Calculated properties

Crystal; Space group; System; Theory; Remark; Result
(102)-oriented HgBeSe2 surface; I-42d; Se termination above Hg2Be2Se2, from the bulk band edges; r2SCAN; -; electron affinity 4.49 eV
RbDyS2; R-3m; hydrogen interstitial (H_i); HSE06; 4f levels left out; "transition level above valence band (+1/-1) 2.13 eV; transition level below conduction band (+1/-1) 1.06 eV"
Ba2SrTeO6; C2/m; (001) surface, ending in half a plane of Sr over O; r2SCAN; -; surface energy 1.10 J/m2
beta-Ga2O3; C2/m; defect pair of a vacancy on the gallium sublattice and substitutional calcium on the gallium site (VGa–CaGa); HSE06; "Ca_Ga–v_Ga can rearrange into a lower defect; the host may rearrange around v_Ga(-2); v_Ga can rearrange into a lower defect"; binding energy (positive if they attract) (Fermi level at mid-gap) 0.55 eV
Be2SnSiP4; I-4; (001) surface, ending in half a plane of BeSn over 2 P, from the bulk band edges; HSE06; -; ionization potential 5.23 eV
(010)-oriented β-CuSe surface; -; Cu termination above half a layer of Se, 2 Cu and 2 Se; r2SCAN; -; outer atoms move out from slab middle (Cu) -1.96 Å
Ca2SiO3(OH)2; Pbca; (100) surface, ending in H over O, O (out of SiO), Si (out of SiO), Ca, O, OH and O, from the bulk band edges; r2SCAN; -; electron affinity 0.80 eV
(311)-oriented Sr2MnZrO6 surface; Fm-3m; SrO (out of SrO3) termination above Mn, from the bulk band edges; r2SCAN+U; -; ionization potential 4.37 eV
(100)-oriented LaMnSbO surface; P4/nmm; LaMnSbO termination above LaMnSbO; r2SCAN; -; moment within spheres of topmost atoms (Mn) 4.14 μB
K3BAs2; C2/c; vacancy on the potassium sublattice (VK), 4e (0, 0.15, 0.25), under optimal growth conditions for forming this defect; r2SCAN+rVV10 with HSE06 band edges; further charges may be stable; "formation energy with Fermi level at valence band top (charge 0) 1.91 eV; formation energy with Fermi level at valence band top (charge -1) 1.98 eV"
3R-MoSeS; -; hydrogen interstitial (H_i); r2SCAN+rVV10 with HSE06 band edges; further charges may be stable; "unpaired electrons (charge +1) 0.00; unpaired electrons (charge 0) 1"
(001)-oriented BeZnGe2As4 surface; I-4; half a layer of As termination above ZnGe, from the bulk band edges; HSE06; -; electron affinity 4.03 eV
Ba3Sn2P4; P2_1/c; substitutional silicon on the phosphorus site (SiP), 4e (0.47, 0.07, 0.28), under optimal growth conditions for forming this defect; r2SCAN+rVV10 with HSE06 band edges; further charges may be stable; "formation energy with Fermi level at valence band top (charge 0) 1.73 eV; formation energy with Fermi level at valence band top (charge -1) 2.34 eV"
ordered Ba0.5Ca0.5O; Pnma; substitutional chlorine on the oxygen site (ClO), Wyck. 4c, x/a = 0.16, y/b = 0.25, z/c = 0.75; HSE06; further charges may be stable; "transition level above valence band (+1/0) 4.24 eV; transition level below conduction band (+1/0) 0.03 eV"
(010)-oriented RbCaBr3 surface; Pnma; RbBr termination above Br, from the bulk band edges; HSE06; -; ionization potential 6.77 eV
(0001)-oriented HgGa4P4Se surface; R3m; half a layer of Hg termination above Se, from the bulk band edges; r2SCAN; -; electron affinity 3.68 eV